Task: estimate the r2SCAN+rVV10 result for NbCl₅ adsorbed on α-cristobalite SiO₂(101) with 2.4 × 10¹⁴ OSiMe3 and 2.4 × 10¹⁴ OH per cm² (molecular adsorption, coverage 0.61 nm⁻²) (remark: distant slab atoms move, so it may depend on the cell's size; one of several forms of this termination).
Answer: shortest bond from adsorbate Nb to surface O 2.33 Å, shortest hydrogen bond (O-H···Cl, from the surface's H to the acceptor) 2.45 Å and largest change in Nb-Cl bond length on adsorption 0.090 Å

Task: estimate the r2SCAN+rVV10 result for Nb(OEt)5 adsorbed on hydroxylated α-Al2O3(0001), with 15.3 bridging OH per nm² (molecular adsorption, coverage 0.73 nm⁻²).
Answer: shortest bond from adsorbate Nb to surface O 2.23 Å, shortest hydrogen bond (O-H···O, from the surface's H to the acceptor) 1.74 Å and largest change in Nb-O bond length on adsorption 0.056 Å